VASP (PBEsol, Makov-Payne) run on fourfold vacancy beside Y in polar HfO2 at Δμ(O) = −2 eV finished: energy depth of the first captured electron = 1.68 eV, optical trap depth of the first electron = 2.83 eV, U (correlation energy) = 0.305 eV
VASP (PBEsol, Makov-Payne) run on fourfold-coordinated F next to Ti in ZrO2 at Δμ(O) = −2 eV finished: energy depth of the first captured electron = 0.557 eV, relaxation energy E_rel of the first electron = 0.663 eV
VASP (PBEsol, Makov-Payne) run on four-coordinate vacancy next to Al in Y2O3 (Δμ(O) = −2 eV) finished: energy depth of the first captured electron = 1.41 eV, relaxation energy E_rel of the first electron = 0.883 eV, optical trap depth of the first electron = 2.29 eV, U (correlation energy) = 0.476 eV